a-InGaZnO (In:Ga:Zn = 2:1:2), O atom (neighbours Zn at 1.88 Å (which has 4 O), Zn at 1.88 Å (4 O), In at 2.03 Å (5 O); 2.48 Å from the defect) at interstitial H (charge -1; as H on metal; nearest metals In at 1.8 Å, In at 2.0 Å, Zn at 2.4 Å, Zn at 2.7 Å and In at 3.2 Å) | LAK on r2SCAN geometries (remark: such values missed their lab check; a learned potential made the glass; usually not the lowest form at this charge) | ¹⁷O quadrupolar coupling constant C_Q: 4.19 MHz | quadrupolar asymmetry parameter ηQ: 0.68
monoclinic HfO2, Ba_Hf–V_O center, charge +1, spin 1/2, on the O site with 3 Hf at a mean 2.08 Å, about C1 symmetry, nucleus: O with 3 Hf at 2.05 to 2.18 Å and 1 O at 2.31 Å, 2.31 Å from the atom with the most spin | HSE06 (remark: this charge is never the stable one) | ¹⁷O hyperfine coupling (Axx + Ayy + Azz)/3: -40.3 MHz | uniaxial hyperfine constant b of the oxygen-17 nucleus (A∥ = a + 2b): -38.4 MHz | eQV_zz/h at the ¹⁷O nucleus: -3.25 MHz | electric field gradient asymmetry parameter: 0.39 | Voronoi spin population of the atom: 0.231 electrons | s contribution to the site's PAW-sphere spin magnetisation: 0.007 electrons
zinc blende ZnSe, As_Zn center, N_defect = 1e20 cm^-3, charge state +1, free-carrier scattering omitted | PBEsol (partly with r2SCAN force constants) + T-matrix and Boltzmann transport (remark: the same calculation in r2SCAN missed its lab check on dopants that give free carriers; the defect's scattering is probably a little low; from a small supercell, whose images affect the defect strongly) | phonon thermal conductivity at 300 K with defect-induced force-constant changes but no mass difference: 11.1 W/m·K
α-cristobalite SiO2(101) slab bearing 4.9 single silanols (≡Si-OH) per square nanometer of surface, band of the bend of OH bonded to Si (mixed with the Si-O stretch of OH bonded to Si; the higher in wavenumber of 2 such; one mode per cell) at the reacting site before the step O-HfCl3* + MeNH2 → O-HfCl2(NHMe)* + HCl (earlier: HfCl4 binds at O-H and loses Cl as HCl), 1.6 nm² per periodic cell | r2SCAN+rVV10 (remark: such values missed their lab check in r2SCAN+rVV10) | harmonic wavenumber: 912 cm^-1
aqueous-phase [TeF3(OH)2]−, distorted square pyramidal, S = 0 | B3LYP-D4/C-PCM with no outer waters | maximum harmonic vibrational wavenumber: 3748 cm^-1
gas-phase dissociative ionization e⁻ + SiCl3(StBu) → SiCl3 + StBu⁺ (rearranged) + 2 e⁻ | CCSD(T)//ωB97X-D3(BJ) (remark: not checked against measurements) | thermodynamic threshold energy at 0 K: 10.23 eV
borosilicate glass with a 4:15 molar ratio of boron to silicon (model composition Si30B8O72), one N2 molecule | r2SCAN on r2SCAN+rVV10 geometries (remark: not checked against measurements; the glass is a bond-switching model) | median Ea for permeation (highest transition state on the easiest route through the glass vs. the free gas, n = 5 cells): 0.96 eV | median percolation barrier for diffusion through 5 glass cells, each measured from its deepest site: 1.07 eV
excess fluorine atom in a-Cu50Ta50, in one cell, at the highest saddle of the easiest endless path, with nearby atoms Cu 2.04, Ta 2.07, Ta 2.17, Cu 2.25 Å away | r2SCAN (remark: a learned potential made the glass; no mode is imaginary here, as the unstable one also moves the host) | vibrational frequency ν_min of F (lowest of 3 modes, fixed host): 118 cm^-1 | F vibrational frequency (host atoms fixed, middle of three modes): 290 cm^-1 | highest of the three F vibrational frequencies with host atoms fixed: 428 cm^-1
tungsten at the coincidence-lattice interface of copper (111) with the titanium-terminated (111) face of TiN, 1 solute per 0.66 nm², 4:3 surface unit cell match, twist angle 30°, TiN strain -2.4% and -2.4% | r2SCAN (remark: not checked against measurements; an idealized interface, with no sites tried inside the TiN; the conductor would break within itself first) | fracture-surface segregation energy of a solute in Cu, from a bulk substitutional site to the Cu fracture surface, negative if bound: 0.04 eV
Ca,Nb:HfO2, orthorhombic Pbcn, 3.12% Ca + 6.25% Nb on cation sites, zero pressure, one Hf29Nb2CaO64 SQS | r2SCAN (remark: not checked against measurements) | pseudocubic lattice parameter, shortest axis: 4.906 Å | intermediate pseudocubic lattice constant: 5.222 Å | pseudocubic long-axis length: 5.747 Å
diamond cubic Si, Rh_Si center, uncharged, spin moment 1 μB per defect, 1e20 defects per cm³, 300 K, single-mode relaxation time approximation | r2SCAN + T-matrix and Boltzmann transport (remark: this method missed its lab check; leaves out scattering by the defect's spin or reorientation; rough, as its electronic state depends on the k-points) | phonon frequency f_50 at 50% of the accumulated κph: 3.9 THz | phonon mean free path at 50% cumulative thermal conductivity: 71 nm
4H-SiC, Ti_Si–O_i center, 4H polytype, charge state +1, point group Cs | r2SCAN | bond length r(O–C) in the defect centre: 1.372 Å | net μ_spin: 1 μ_B
NH3* dissociating to NH2* + H* on Al/Cu-terminated η2-CuAl(001) (b < c < a) | rev-vdW-DF2 (remark: not checked against measurements) | ΔE_rxn (species adsorbed separately): -0.35 eV
amorphous In-Ga-Zn oxide (In:Ga:Zn = 1:2:1), O atom (bonded to 3 Ga; 2.89 Å from the defect) at an O vacancy (charge 0; the missing O was bonded to 1 In and 2 Ga; nearest metals Ga at 1.4 Å, Ga at 1.5 Å, In at 3.3 Å, In at 3.4 Å and Ga at 3.5 Å) | HSE06 on r2SCAN geometries (remark: such values missed their lab check; a learned potential made the glass; includes a lasting rearrangement of the glass) | ¹⁷O quadrupolar coupling constant C_Q: 6.59 MHz
the reaction SiH3Cl* → SiH2Cl* + H* on Si-terminated tetragonal WSi2(112) precovered with 9.6 Si per nm², 1.24 nm² cell | r2SCAN+rVV10//rev-vdW-DF2 (remark: not checked against measurements; the surface itself rearranges) | ΔE_rxn (species adsorbed separately): -1.09 eV
tetragonal SrTiO3(001) with SrO termination, initially bare, after uptake of 0.8 HBr/nm², 1.21 nm² slab cell | r2SCAN+rVV10 | initial mean Bader charge of surface O later bonded to 1 added H: -1.39 e | final-state mean Bader charge of surface oxygen bonded to 1 added H: -1.39 e | mean length of the intact back bonds to Sr, Ti before the modification (surface O bonded to 1 H of the added atoms): 2.475 Å | mean length of the intact back bonds to Sr, Ti after the modification (surface O bonded to 1 H of the added atoms): 2.451 Å